HISS run on HfCoAl2 in Cmcm, (001) surface, 9.9 Å film (remark: doubtful: it includes the strain energy of another functional's geometry) finished: surface energy σ = 2.34 J/m²
HSE06 hybrid DFT run on K2NiF4-type Ca2O4Si (100) surface, 5.3 Å film finished: surface energy σ = 1.32 J/m²
PET-OMAD-S (machine-learned potential) run on MgRh2Al in P4/mmm, (110) surface, 4.2 Å film finished: surface energy σ = 1.95 J/m²
GGA-PBEsol run on monoclinic Gd2O7Si2 (010) surface in P21/c, 16.5 Å film finished: surface energy σ = 1.02 J/m²